Computed values

ZrOsSi (Pnma), r2SCAN structure, axes b < a < c
functional: r²SCAN + Boltzmann transport with a constant mean free path
remark: not checked against measurements; it has a gap, or nearly one, in some functional, so may be no metal
three-axis average of the transverse orbital MR at a field-mean free path product of 100 T nm: 2.7 %
three-axis average of the transverse orbital MR at a field-mean free path product of 1000 T nm: 120 %
orbital contribution to the longitudinal magnetoresistance at Bλ = 100 T nm, averaged over x, y and z: 0.41 %
orbital contribution to the longitudinal magnetoresistance at Bλ = 1000 T nm, averaged over x, y and z: 6.7 %

Sc3Ni4Si4 (Immm), r2SCAN structure, axes a < b < c
functional: LAK + Boltzmann transport with a constant mean free path
remark: not checked against measurements
three-axis average of the transverse orbital MR at a field-mean free path product of 100 T nm: 2.5 %
three-axis average of the transverse orbital MR at a field-mean free path product of 1000 T nm: 54 %
orbital contribution to the longitudinal magnetoresistance at Bλ = 100 T nm, averaged over x, y and z: 1.3 %
orbital contribution to the longitudinal magnetoresistance at Bλ = 1000 T nm, averaged over x, y and z: 23 %

SrOs2P2 (I4/mmm), r2SCAN structure
functional: r²SCAN+SOC + Boltzmann transport with a constant mean free path
remark: not checked against measurements
three-axis average of the transverse orbital MR at a field-mean free path product of 100 T nm: 0.35 %
three-axis average of the transverse orbital MR at a field-mean free path product of 1000 T nm: 22 %
orbital contribution to the longitudinal magnetoresistance at Bλ = 100 T nm, averaged over x, y and z: 0.036 %
orbital contribution to the longitudinal magnetoresistance at Bλ = 1000 T nm, averaged over x, y and z: 1.6 %

HfOsSi (Ima2), r2SCAN structure, axes c < a < b
functional: r²SCAN+SOC + Boltzmann transport with a constant mean free path
remark: not checked against measurements
three-axis average of the transverse orbital MR at a field-mean free path product of 100 T nm: 1.8 %
three-axis average of the transverse orbital MR at a field-mean free path product of 1000 T nm: 40 %
orbital contribution to the longitudinal magnetoresistance at Bλ = 100 T nm, averaged over x, y and z: 0.56 %
orbital contribution to the longitudinal magnetoresistance at Bλ = 1000 T nm, averaged over x, y and z: 12 %

CaIn2 (P63/mmc), r2SCAN structure
functional: r²SCAN + Boltzmann transport with a constant mean free path
remark: not checked against measurements
three-axis average of the transverse orbital MR at a field-mean free path product of 100 T nm: 1.7 %
three-axis average of the transverse orbital MR at a field-mean free path product of 1000 T nm: 94 %
orbital contribution to the longitudinal magnetoresistance at Bλ = 100 T nm, averaged over x, y and z: 0.26 %
orbital contribution to the longitudinal magnetoresistance at Bλ = 1000 T nm, averaged over x, y and z: 5.2 %

HfSiTe (P4/nmm), r2SCAN structure
functional: PBEsol + Boltzmann transport with a constant mean free path
remark: not checked against measurements; without dispersion, so weakly bound layers or chains may lie too far apart
three-axis average of the transverse orbital MR at a field-mean free path product of 100 T nm: 2.7 %
three-axis average of the transverse orbital MR at a field-mean free path product of 1000 T nm: 90 %
orbital contribution to the longitudinal magnetoresistance at Bλ = 100 T nm, averaged over x, y and z: 2.6 %
orbital contribution to the longitudinal magnetoresistance at Bλ = 1000 T nm, averaged over x, y and z: 63 %

BaZn2Sn2 (P4/nmm), r2SCAN structure
functional: r²SCAN+SOC + Boltzmann transport with a constant mean free path
remark: not checked against measurements
three-axis average of the transverse orbital MR at a field-mean free path product of 100 T nm: 4.6 %
three-axis average of the transverse orbital MR at a field-mean free path product of 1000 T nm: 110 %
orbital contribution to the longitudinal magnetoresistance at Bλ = 100 T nm, averaged over x, y and z: 2.2 %
orbital contribution to the longitudinal magnetoresistance at Bλ = 1000 T nm, averaged over x, y and z: 21 %

SrZn2 (Imma), r2SCAN structure, axes a < c < b
functional: r²SCAN + Boltzmann transport with a constant mean free path
remark: not checked against measurements
three-axis average of the transverse orbital MR at a field-mean free path product of 100 T nm: 3.1 %
three-axis average of the transverse orbital MR at a field-mean free path product of 1000 T nm: 71 %
orbital contribution to the longitudinal magnetoresistance at Bλ = 100 T nm, averaged over x, y and z: 1.7 %
orbital contribution to the longitudinal magnetoresistance at Bλ = 1000 T nm, averaged over x, y and z: 23 %

LuRuB2 (Pnma), r2SCAN structure, axes b < a < c
functional: PBEsol + Boltzmann transport with a constant mean free path
remark: not checked against measurements
three-axis average of the transverse orbital MR at a field-mean free path product of 100 T nm: 2.4 %
three-axis average of the transverse orbital MR at a field-mean free path product of 1000 T nm: 62 %
orbital contribution to the longitudinal magnetoresistance at Bλ = 100 T nm, averaged over x, y and z: 1.2 %
orbital contribution to the longitudinal magnetoresistance at Bλ = 1000 T nm, averaged over x, y and z: 20 %

lanthanum ditelluride (Pma2), r2SCAN structure, axes b < a < c
functional: PBEsol + Boltzmann transport with a constant mean free path
remark: not checked against measurements; without dispersion, so weakly bound layers or chains may lie too far apart
three-axis average of the transverse orbital MR at a field-mean free path product of 100 T nm: 4.8 %
three-axis average of the transverse orbital MR at a field-mean free path product of 1000 T nm: 110 %
orbital contribution to the longitudinal magnetoresistance at Bλ = 100 T nm, averaged over x, y and z: 0.24 %
orbital contribution to the longitudinal magnetoresistance at Bλ = 1000 T nm, averaged over x, y and z: 2.2 %

LaPdAs (P63/mmc), r2SCAN structure
functional: r²SCAN + Boltzmann transport with a constant mean free path
remark: not checked against measurements
three-axis average of the transverse orbital MR at a field-mean free path product of 100 T nm: 2.1 %
three-axis average of the transverse orbital MR at a field-mean free path product of 1000 T nm: 140 %
orbital contribution to the longitudinal magnetoresistance at Bλ = 100 T nm, averaged over x, y and z: 0.053 %
orbital contribution to the longitudinal magnetoresistance at Bλ = 1000 T nm, averaged over x, y and z: 1.0 %

MnP-type tungsten phosphide (Pnma), r2SCAN structure, axes b < a < c
functional: LAK + Boltzmann transport with a constant mean free path
remark: not checked against measurements
three-axis average of the transverse orbital MR at a field-mean free path product of 100 T nm: 0.96 %
three-axis average of the transverse orbital MR at a field-mean free path product of 1000 T nm: 29 %
orbital contribution to the longitudinal magnetoresistance at Bλ = 100 T nm, averaged over x, y and z: 0.49 %
orbital contribution to the longitudinal magnetoresistance at Bλ = 1000 T nm, averaged over x, y and z: 10 %